Calculated properties

| Formula | Symmetry | Case | Method | Mean atomic volume [A^3/atom] |
|---|---|---|---|---|
| In2AlP2As | P3m1 | - | PET-MAD-S 1.6 (machine-learned potential) | 24.8 |
| InB3N2P2 | Amm2 | - | PET-MAD-S 1.6 (machine-learned potential) | 12.2 |
| CrNBr | Cmmm | at 6 GPa | GGA-PBE | 14.4 |
| TaNbCN | R3m | +1% biaxial strain in the (10-10) plane | GGA-PBEsol | 11.0 |